With DFT-PBEsol, we obtain for TiNb2Mo3 [Cmm2] (+3.6% biaxial strain in the (100) plane) a computed band gap of 0.00 eV.
With PET-OMat-S (machine-learned potential), we obtain for Ni₂B [C2/m, No. 12] a minimum optical phonon frequency ω_min at the Γ point (imaginary modes negative) of 173.3 cm-1.
With DFT-HSE06, we obtain for MgZn2Ge3As6 [C2] a mean atomic volume of 23.4 Å³ per atom.
Calculations on InZnAu₄Sr [I4̄m2, No. 119] with DFT (LDA) yield a mean atomic volume of 18.9 Å³ per atom.
With GFN1-xTB (tight binding), we obtain for ordered AlAs₀.₄P₀.₆ [R3m, No. 160] (-0.75% biaxial strain in the (0001) plane) a total energy per atom referenced to zero strain of 1.117 meV per atom and an avg. in-plane stress (+ = tension) of -1.127 GPa.
With DFT-HSE06, we obtain for Hf₄C₂SbP [P6̄m2, No. 187] a mean atomic volume of 16.2 Å³ per atom.
With DFT-r2SCAN, we obtain for CuMn₄Zr [F4̄3m, No. 216] a mean atomic volume of 12.7 Å³ per atom.
Calculations on CdTlNaTe₂ [C2/m, No. 12] with HLE16 yield an effective mass of electrons of 0.37 mₑ.
With DFT-PBEsol, we obtain for W₄VZr [F4̄3m, No. 216] (on the lattice of ZrNbW4) a density of states N(E) averaged over approximately EF ± 0.2 eV of 0.664 states/eV per atom, a direction-averaged Drude plasma frequency of 4.416 eV and an orientationally averaged ρλ figure of merit of 12.87 10⁻¹⁶ Ω m².
With LDA (VWN), we obtain for TiN [P-6m2] a density of states N(E) averaged over approximately EF ± 0.2 eV of 1.002 states/eV per atom, a mean magnitude of the group velocity on the Fermi surface of 2.274 10⁵ m/s and a maximum site-projected spin moment of 0.000 μ_B.
Calculations on RbO [Cmce, No. 64] with GAM yield a computed band gap of 1.94 eV.
With DFT-PBEsol, we obtain for MgLaCuAu [R3m] a mean atomic volume of 21.5 Å³ per atom.
Calculations on CoRuY₄ [I422, No. 97] with DFT-r2SCAN yield a density of states N(E) averaged over approximately EF ± 0.2 eV of 1.047 states/eV per atom.
Calculations on Al₃B₃As₄Sb₂ [P3m1, No. 156] with DFT-r2SCAN yield a ΔEf of 0.03 eV atom⁻¹.
With TASK, we obtain for Cd2Zn3SSe4 [R3m] (-4.5% biaxial strain in the (11-20) plane) a computed band gap of 2.25 eV.
Calculations on TiCd₂Se₂S₂ [Fmm2, No. 42] with DFT-HSE06 yield a computed min. direct gap of 2.612 eV.